{"compound": "hydrolysis TS of the Ta-O bond in the Ta2O5 cluster model TaO(OH)2-OTaO(OH)2, solvated in water", "system": "3 further explicit waters, in pure water, hydrolysis; at this point: Ta-O breaks and H transfer", "method": "B3LYP-D4/C-PCM", "Ta–O distance to the leaving group [Å]": 2.776, "magnitude of the imaginary frequency ν‡ [1/cm]": 59}